First-principles data

According to r²SCAN, ordered Si0.5Ge0.125Sn0.375 (space group P2, monoclinic) (+3% strain along the [010] axis, no transverse cell relaxation) has a density of states within about 0.2 eV of the Fermi level of 0.019 states/eV per atom, an energy relative to the unstrained cell of 7.679 meV/atom and a uniaxial stress, positive in tension of 3.274 GPa.
At the r2SCAN+rVV10 level, Pt3PdGe2Si2 (space group Pm) (+3% biaxial strain in the (001) plane, other dimensions held) shows a density of states within about 0.2 eV of the Fermi level of 0.239 states/eV per atom.